Simulation summary

Within DFT-r2SCAN, SnKAs (P6$_3$mc, #186) ((10$\bar{1}$0) in-plane biaxial strain of +2%, no out-of-plane cell relaxation) is found to have a hole mass (harmonic mean over directions) of 0.383 m_e, an energy relative to the unstrained cell of 4.910 meV/atom and a mean in-plane stress, positive in tension of 1.223 GPa. Within SCC-DFTB+LJ (tight binding), C$_{24}$H$_{16}$S$_2$ (P2$_1$/c, #14) (1.5 GPa) (remark: doubtful) is found to have a hole mass (harmonic mean over directions) of 5.706 m_e.